First-principles data

When BeCdSn2P4 [I-4, #82] is calculated with HSE06, the cell volume per atom is 22.4 Å³/atom.

When Pb$_3$GeTe$_4$ [P4/mmm] is calculated with r2SCAN+rVV10, the cell volume per atom is 32.5 Å³/atom.

When Li$_4$Ni$_3$MnP$_4$O$_{16}$ [Pm] is calculated with r2SCAN+U, the cell volume per atom is 10.1 Å³/atom.

When ZrMgI$_6$ [P-31c] is calculated with r2SCAN+rVV10, the cell volume per atom is 38.0 Å³/atom.

When TiFeSr$_3$O$_7$ [I4mm] is calculated with r2SCAN+U, the cell volume per atom is 12.7 Å³/atom.

When SnH$_4$ [C2/c] is calculated with optB86b-vdW, the cell volume per atom is 15.6 Å³/atom.

We ran r²SCAN on Nb$_3$Ta [Fm-3m] and found that its cell volume per atom is 18.0 Å³/atom.

We ran r²SCAN on La$_2$Sr$_3$Ge$_3$O$_{12}$ [Ia-3d] and found that its cell volume per atom is 15.1 Å³/atom.

We ran r²SCAN on Cu$_2$PSe$_4$ [I-42m] and found that its cell volume per atom is 22.5 Å³/atom.

When CoScSi [Pnma] is calculated with r²SCAN, the cell volume per atom is 14.5 Å³/atom.

When Sn$_4$Li$_3$Se$_8$ [C2/m] is calculated with r2SCAN+rVV10, the cell volume per atom is 23.2 Å³/atom.

We ran r2SCAN+rVV10 on Sn$_3$Te [P4/mmm] and found that its cell volume per atom is 29.5 Å³/atom.